{"compound": "Cd3SSe2", "space_group": "Cm", "system": "neutral Cd vacancy (site 5 of 6), 24-atom cell", "method": "LDA", "remark": "doubtful: the moment doesn't fit the electron count, so bands are partly filled on this k-mesh", "total spin moment m_s of the cell [Bohr magnetons]": 0.555, "largest local magnetic moment (spin contribution) [Bohr magnetons]": 0.190}
{"compound": "Zn2CdO3", "space_group": "P3m1, no. 156", "system": "nitrogen-for-oxygen substitution (NO) (next to 4 Zn), 16.7% N doping", "method": "LDA", "remark": "doubtful", "total spin moment m_s of the cell [Bohr magnetons]": 0.250, "largest local magnetic moment (spin contribution) [Bohr magnetons]": 0.137}
{"compound": "ZrSi5N8", "space_group": "I-4, no. 82", "system": "neutral nitrogen self-interstitial (N_i), cell size N_atoms = 28", "method": "AM05", "total spin moment m_s of the cell [Bohr magnetons]": 1, "largest local magnetic moment (spin contribution) [Bohr magnetons]": 0.268}
{"compound": "ZrHfN2F2", "space_group": "P-4m2, no. 115", "system": "neutral fluorine vacancy (VF), cell size N_atoms = 24", "method": "PBEsol", "total spin moment m_s of the cell [Bohr magnetons]": 1, "largest local magnetic moment (spin contribution) [Bohr magnetons]": 0.106}